Computed values

trigonal ScCaCsBr₆ [P312, #149] was studied in r²SCAN+rVV10, where its ab-plane hole mass equals 4.4 m₀ and its hole effective mass along the c axis equals 25 m₀. orthorhombic K₃NbO₉As₂ [Pnma, #62] was studied in r2SCAN, where its hole effective mass along the c axis equals 17 m₀ and its hole effective mass along [010] equals 18 m₀. Within r²SCAN+rVV10, triclinic C₁₀H₂₄Cl₄CuN₄S₂ [P1̄, #2] is found to have a hole mass along an axis tilted 10° from [110] of 49 m₀. Within r2SCAN, tetragonal bismuth copper oxysulfide [P4/nmm, #129] is found to have an ab-plane hole mass of 0.86 m₀ and a hole effective mass along the c axis of 3.2 m₀. SrMg3GeN4 [I41/a] was studied in r2SCAN, where its ab-plane hole mass equals 2.7 m₀ and its hole effective mass along the c axis equals 2.9 m₀. Within r²SCAN+rVV10, monoclinic At₂Br [C2, #5] is found to have a hole effective mass along [010] of 1.2 m₀, a m* of holes at 12° from the c-axis of 1.3 m₀ and a hole effective mass at 12° from the a* axis of 2.4 m₀. tetragonal MgCaSe₂ [P4/mmm, #123] was studied in r2SCAN, where its ab-plane hole mass equals 0.82 m₀ and its hole effective mass along the c axis equals 0.93 m₀. rhombohedral CaTiSnP₃O₁₂ [R3c, #161] was studied in r²SCAN+U, where its ab-plane hole mass equals 28 m₀ and its hole effective mass along the c axis equals 22 m₀. Within r²SCAN+rVV10, tetragonal Ga₂GeTe [I4̄2d, #122] is found to have an ab-plane hole mass of 0.29 m₀ and a hole effective mass along the c axis of 0.36 m₀. Within r²SCAN+U+rVV10, orthorhombic InMnBr₃ [Pnma, #62] is found to have a hole mass along the a-axis of 0.64 m₀, a hole effective mass along [010] of 1.2 m₀ and a hole effective mass along the c axis of 5.6 m₀. Within r2SCAN, orthorhombic CdSr₃O₄ [Cmmm, #65] is found to have a hole effective mass along [010] of 0.76 m₀, a hole effective mass along the c axis of 3.0 m₀ and a hole mass along the a-axis of 3.2 m₀. monoclinic ScAg₂YS₄ [P2/m, #10] was studied in r2SCAN, where its hole mass along an axis tilted 3° from [101] equals 0.40 m₀, its hole effective mass along [010] equals 0.45 m₀ and its hole mass along an axis tilted 3° from [101̄] equals 3.2 m₀. Within r²SCAN+rVV10, tetragonal FeMnTe₂ [P4̄m2, #115] is found to have an ab-plane hole mass of 2.2 m₀ and a hole effective mass along the c axis of 8.3 m₀. tetragonal EuRbBr₃ [I4/mcm, #140] was studied in r²SCAN+rVV10, where its ab-plane hole mass equals 18 m₀ and its hole effective mass along the c axis equals 25 m₀. triclinic C₆H₁₁BrN₂O [P1̄, #2] was studied in r²SCAN+rVV10, where its hole mass along an axis tilted 21° from [101] equals 2.6 m₀, its hole mass along an axis tilted 10° from [101̄] equals 4.4 m₀ and its effective mass of holes at 2° to the ac-plane normal equals 21 m₀. Within r2SCAN, orthorhombic hafnium oxide [Pbca, #61] is found to have a hole mass along the a-axis of 1.6 m₀, a hole effective mass along [010] of 2.6 m₀ and a hole effective mass along the c axis of 28 m₀. Within r²SCAN+U, Sr3LuCrO6 [R-3c] is found to have an ab-plane hole mass of 14 m₀ and a hole effective mass along the c axis of 9.0 m₀. Cs2CeI4Br2 [C2/m] was studied in r²SCAN+rVV10, where its hole effective mass along [010] equals 0.64 m₀, its hole effective mass along the c axis equals 0.87 m₀ and its mh* normal to the bc plane equals 32 m₀. monoclinic Mg₅CuO₆ [C2/m, #12] was studied in r2SCAN, where its hole band mass in a direction inclined at 4° to [100] equals 12 m₀ and its hole effective mass along [010] equals 30 m₀. monoclinic CoLi₂GeO₄ [Pc, #7] was studied in r²SCAN+U, where its hole effective mass along the c axis equals 23 m₀. Within r²SCAN+rVV10, InSb2S4I [C2/m] is found to have a hole effective mass along [010] of 0.43 m₀, a hole band mass in a direction inclined at 11° to [100] of 3.2 m₀ and a hole effective mass at 11° from the normal to the ab plane of 6.8 m₀. C19H16F4O [P-1] was studied in r²SCAN+rVV10, where its hole mass along an axis tilted 25° from [11̄0] equals 4.9 m₀ and its hole mass along an axis tilted 14° from [110] equals 11 m₀. K2CoV2O7 [P-421m] was studied in r²SCAN+U, where its ab-plane hole mass equals 7.5 m₀. Within r2SCAN, Na3Y2(BO3)3 [Amm2] is found to have a hole mass along the a-axis of 1.7 m₀, a hole effective mass along the c axis of 2.7 m₀ and a hole effective mass along [010] of 6.5 m₀.